DFT results

- Sn3Ca5F in I4/mcm, 119Sn Mössbauer resonance: r2SCAN site-averaged isomer shift δIS (CaSnO3 or SnO2 reference) 1.89 mm/s
- SnPt2Ti2Ge in Pm, 119Sn Mössbauer resonance: r2SCAN site-averaged isomer shift δIS (CaSnO3 or SnO2 reference) 1.46 mm/s
- Sn6Co4Zr in I-42m, 119Sn Mössbauer resonance: r2SCAN site-averaged isomer shift δIS (CaSnO3 or SnO2 reference) 1.82 mm/s
- Rh7Sn3B2 in Cmmm, 119Sn Mössbauer spectrum: r2SCAN site-averaged isomer shift δIS (CaSnO3 or SnO2 reference) 1.46 mm/s
- Sn13Rh4U3 in Pm-3n, 119Sn Mössbauer resonance: r2SCAN site-averaged isomer shift δIS (CaSnO3 or SnO2 reference) 2.10 mm/s
- In3GaSn3 in P-1, 119Sn Mössbauer spectrum: r2SCAN site-averaged isomer shift δIS (CaSnO3 or SnO2 reference) 2.47 mm/s
- Sn4AuAg in I-4m2, 119Sn Mössbauer resonance: r2SCAN site-averaged isomer shift δIS (CaSnO3 or SnO2 reference) 2.54 mm/s
- Ba2CuZnSn2 in P-6m2, 119Sn Mössbauer spectrum: r2SCAN site-averaged isomer shift δIS (CaSnO3 or SnO2 reference) 1.88 mm/s
- MoSn3Ba4O12 in I4/mmm, 119Sn Mössbauer resonance: r2SCAN site-averaged isomer shift δIS (CaSnO3 or SnO2 reference) 0.04 mm/s
- Sn7Ru2Y3 in Cmmm, 119Sn Mössbauer resonance: r2SCAN site-averaged isomer shift δIS (CaSnO3 or SnO2 reference) 1.99 mm/s
- Sn3AuPd4La2 in P-4m2, 119Sn Mössbauer resonance: r2SCAN site-averaged isomer shift δIS (CaSnO3 or SnO2 reference) 1.76 mm/s
- BiSn3Pt4Ca2 in P-4m2, 119Sn Mössbauer resonance: r2SCAN site-averaged isomer shift δIS (CaSnO3 or SnO2 reference) 1.71 mm/s
- Sn4Pd3NiSr2 in P-4m2, 119Sn Mössbauer resonance: r2SCAN site-averaged isomer shift δIS (CaSnO3 or SnO2 reference) 1.84 mm/s
- ordered Cs0.75Na0.25Sn in Cmcm, 119Sn Mössbauer resonance: r2SCAN site-averaged isomer shift δIS (CaSnO3 or SnO2 reference) 2.33 mm/s
- Sn4PdCa in Cmmm, 119Sn Mössbauer resonance: r2SCAN site-averaged isomer shift δIS (CaSnO3 or SnO2 reference) 2.30 mm/s
- Sn13Ru4La3 in Pm-3n, 119Sn Mössbauer resonance: r2SCAN site-averaged isomer shift δIS (CaSnO3 or SnO2 reference) 2.15 mm/s